Computed values

Mn2VGa (P4/mmm); DFT-r2SCAN; mean Bader charge (Mn) -0.02 e; mean Bader charge (V) 0.59 e; mean Bader charge (Ga) -0.55 e
AgPd$_4$La$_2$Ge$_3$ (P-4m2); DFT-r2SCAN; mean Bader charge (La) 1.64 e; mean Bader charge (Pd) -0.69 e; mean Bader charge (Ag) -0.19 e; mean Bader charge (Ge) -0.11 e
Mn4RhS8 (C2/m); DFT-r2SCAN; mean Bader charge (Mn) 1.31 e; mean Bader charge (Rh) 0.59 e; mean Bader charge (S) -0.73 e
Ni$_3$Ca$_3$Ge (Cmcm); DFT-r2SCAN; mean Bader charge (Ca) 1.28 e; mean Bader charge (Ni) -1.01 e; mean Bader charge (Ge) -0.81 e
LaTeF (P6$_3$/mmc); DFT-r2SCAN; mean Bader charge (La) 1.99 e; mean Bader charge (Te) -1.15 e; mean Bader charge (F) -0.84 e
Ga$_{12}$Pt$_7$Sr$_2$ (P-6); DFT-r2SCAN; mean Bader charge (Sr) 1.41 e; mean Bader charge (Pt) -1.33 e; mean Bader charge (Ga) 0.54 e
InZn$_5$La$_{12}$ (Immm); DFT-r2SCAN; mean Bader charge (La) 0.72 e; mean Bader charge (Zn) -1.35 e; mean Bader charge (In) -1.88 e
Pt$_2$Mg$_8$Si (Immm); DFT-r2SCAN; mean Bader charge (Mg) 1.50 e; mean Bader charge (Pt) -4.41 e; mean Bader charge (Si) -3.20 e